{"compound": "monoclinic S3Te2Zn5", "space_group": "C2", "method": "SevenNet-0 (machine-learned potential)", "remark": "without LO-TO splitting", "maximum zone-center phonon frequency (no LO-TO splitting) [cm^-1]": 246}
{"compound": "MgTaNbO6", "space_group": "P-421m", "method": "MACE-MPA-0 (machine-learned potential)", "remark": "without LO-TO splitting", "maximum zone-center phonon frequency (no LO-TO splitting) [cm^-1]": 855}
{"compound": "monoclinic ScGaO3 (scandium gallium oxide)", "space_group": "C2/m", "method": "DFT (PBE)", "remark": "without LO-TO splitting", "maximum zone-center phonon frequency (no LO-TO splitting) [cm^-1]": 698}
{"compound": "rhombohedral MoSeTe", "space_group": "R3m", "method": "DFT-LDA", "remark": "without LO-TO splitting", "maximum zone-center phonon frequency (no LO-TO splitting) [cm^-1]": 323}
{"compound": "orthorhombic intermetallic Zr2PtNi", "space_group": "Amm2", "method": "PET-OMat-S (machine-learned potential)", "remark": "without LO-TO splitting", "maximum zone-center phonon frequency (no LO-TO splitting) [cm^-1]": 186}
{"compound": "BaCaGa4P4", "space_group": "P-3m1", "method": "DFT (PBE)", "remark": "without LO-TO splitting", "maximum zone-center phonon frequency (no LO-TO splitting) [cm^-1]": 298}
{"compound": "orthorhombic V2NbTa2C5 (vanadium niobium tantalum carbide)", "space_group": "Immm", "method": "SevenNet-l3i5 (machine-learned potential)", "remark": "without LO-TO splitting", "maximum zone-center phonon frequency (no LO-TO splitting) [cm^-1]": 670}
{"compound": "monoclinic N2OTi2", "space_group": "Cc", "method": "DFT (PBE)", "remark": "without LO-TO splitting", "maximum zone-center phonon frequency (no LO-TO splitting) [cm^-1]": 805}
{"compound": "orthorhombic GeSiTh2", "space_group": "Pmc21", "method": "DFT (PBEsol)", "remark": "without LO-TO splitting", "maximum zone-center phonon frequency (no LO-TO splitting) [cm^-1]": 271}
{"compound": "orthorhombic CGeSi4", "space_group": "Imm2", "method": "SevenNet-0 (machine-learned potential)", "remark": "doubtful: it relaxed to a cell whose proportions differ from the given one's by over 8%; without LO-TO splitting", "maximum zone-center phonon frequency (no LO-TO splitting) [cm^-1]": 608}
{"compound": "tetragonal intermetallic RuNiGaAl", "space_group": "P4mm", "method": "DFT (PBEsol)", "remark": "without LO-TO splitting", "maximum zone-center phonon frequency (no LO-TO splitting) [cm^-1]": 349}
{"compound": "WMoSi4", "space_group": "C2/m", "method": "SevenNet-0 (machine-learned potential)", "remark": "without LO-TO splitting", "maximum zone-center phonon frequency (no LO-TO splitting) [cm^-1]": 343}
{"compound": "orthorhombic TiSnS4 (titanium tin sulfide)", "space_group": "Imma", "method": "DFT-LDA", "remark": "without LO-TO splitting", "maximum zone-center phonon frequency (no LO-TO splitting) [cm^-1]": 368}
{"compound": "rhombohedral Al2NP", "space_group": "R-3m", "method": "DFT (PBEsol)", "remark": "without LO-TO splitting", "maximum zone-center phonon frequency (no LO-TO splitting) [cm^-1]": 483}
{"compound": "orthorhombic SrCa2F6 (strontium calcium fluoride)", "space_group": "Immm", "method": "PET-MAD-S 1.6+D3(BJ) (machine-learned potential)", "remark": "without LO-TO splitting", "maximum zone-center phonon frequency (no LO-TO splitting) [cm^-1]": 368}
{"compound": "HfPtSe4", "space_group": "C2/m", "method": "PET-MAD-S 1.6+D3(BJ) (machine-learned potential)", "remark": "without LO-TO splitting", "maximum zone-center phonon frequency (no LO-TO splitting) [cm^-1]": 227}
{"compound": "trigonal AlIn2NP2", "space_group": "P3m1", "method": "MACE-MPA-0 (machine-learned potential)", "remark": "without LO-TO splitting", "maximum zone-center phonon frequency (no LO-TO splitting) [cm^-1]": 496}
{"compound": "hexagonal HfTiN2 (hafnium titanium nitride)", "space_group": "P-6m2", "method": "SevenNet-0 (machine-learned potential)", "remark": "without LO-TO splitting", "maximum zone-center phonon frequency (no LO-TO splitting) [cm^-1]": 643}
{"compound": "TiMo2", "space_group": "P21/m", "method": "EAM (force field)", "remark": "without LO-TO splitting", "maximum zone-center phonon frequency (no LO-TO splitting) [cm^-1]": 312}
{"compound": "hexagonal Ti2GaAs3 (titanium gallium arsenide)", "space_group": "P-6m2", "method": "PET-OMAD-S (machine-learned potential)", "remark": "without LO-TO splitting", "maximum zone-center phonon frequency (no LO-TO splitting) [cm^-1]": 274}
{"compound": "tetragonal AsCo2KSb", "space_group": "I4mm", "method": "DFT (PBEsol)", "remark": "without LO-TO splitting", "maximum zone-center phonon frequency (no LO-TO splitting) [cm^-1]": 317}
{"compound": "Sc5AlN6", "space_group": "C2/m", "method": "PET-OMAD-S (machine-learned potential)", "remark": "without LO-TO splitting", "maximum zone-center phonon frequency (no LO-TO splitting) [cm^-1]": 680}
{"compound": "rhombohedral COTi2", "space_group": "R-3m", "method": "MACE-MPA-0 (machine-learned potential)", "remark": "without LO-TO splitting", "maximum zone-center phonon frequency (no LO-TO splitting) [cm^-1]": 556}
{"compound": "GaAlPSb", "space_group": "R3m", "method": "DFT (PBEsol)", "remark": "without LO-TO splitting", "maximum zone-center phonon frequency (no LO-TO splitting) [cm^-1]": 378}
{"compound": "orthorhombic intermetallic Ta2W3Mo", "space_group": "Cmm2", "method": "EAM (force field)", "remark": "without LO-TO splitting", "maximum zone-center phonon frequency (no LO-TO splitting) [cm^-1]": 239}
{"compound": "monoclinic BaSnO2 (barium tin oxide)", "space_group": "P21/c", "method": "DFT (PBEsol)", "remark": "without LO-TO splitting", "maximum zone-center phonon frequency (no LO-TO splitting) [cm^-1]": 581}
{"compound": "trigonal AlCInO", "space_group": "P3m1", "method": "DFT (PBEsol)", "remark": "without LO-TO splitting", "maximum zone-center phonon frequency (no LO-TO splitting) [cm^-1]": 690}
{"compound": "tetragonal AsIn5P4", "space_group": "I-4m2", "method": "MACE-MPA-0+D3(BJ) (machine-learned potential)", "remark": "without LO-TO splitting", "maximum zone-center phonon frequency (no LO-TO splitting) [cm^-1]": 329}
{"compound": "orthorhombic intermetallic NiCuAl", "space_group": "Imm2", "method": "DFT (PBE)", "remark": "without LO-TO splitting", "maximum zone-center phonon frequency (no LO-TO splitting) [cm^-1]": 298}
{"compound": "CdHgZn2S4", "space_group": "Cm", "method": "Stillinger-Weber (force field)", "remark": "without LO-TO splitting", "maximum zone-center phonon frequency (no LO-TO splitting) [cm^-1]": 448}
{"compound": "rhombohedral Li4AgCuSb2 (lithium silver copper antimonide)", "space_group": "R3m", "method": "SevenNet-l3i5 (machine-learned potential)", "remark": "without LO-TO splitting", "maximum zone-center phonon frequency (no LO-TO splitting) [cm^-1]": 330}
{"compound": "monoclinic FeNiSi2 (iron nickel silicide)", "space_group": "P21", "method": "DFT (PBE)", "remark": "without LO-TO splitting", "maximum zone-center phonon frequency (no LO-TO splitting) [cm^-1]": 441}